First-principles data

Cu₂Au₇ (space group P3̄1m) | EAM (force field) | bulk modulus 162 GPa
V₂CuLaO₇Cl (space group P4/mmm) | r2SCAN | net moment 0.08 μB/atom
Ag5Pd3Al (space group Imm2), -2.4% biaxial strain in the (010) plane | EAM (force field) | energy relative to the unstrained cell 11.31 meV/atom | mean in-plane stress, positive in tension -4.743 GPa
SnZnAg₂S₃Te (space group Cm), [100]–[010] shear strain: +4.5% | PBEsol | energy relative to the unstrained cell 1.319 meV/atom | shear stress 0.391 GPa
PdPtCo₂ (space group P4/mmm) | LDA | lowest optical phonon at the zone centre (negative if imaginary) 67.60 cm⁻¹
ordered HfSi₀.₅Ge₀.₅ (space group Fm3̄m), 12 GPa | optB88-vdW | density of states within about 0.2 eV of the Fermi level 1.175 states/eV per atom | mean Fermi velocity 3.582 10⁵ m/s
CuCo₂Ti₃ (space group P4/mmm) | AM05 | density of states within about 0.2 eV of the Fermi level 1.218 states/eV per atom
VCr₂CdO₆ (space group R3), R3 ordering, 38% unlike pairs | r2SCAN | density 5.796 g/cm³ | mean distance to the nearest neighbour 1.952 Å | lattice constant a 5.131 Å | lattice constant c 27.40 Å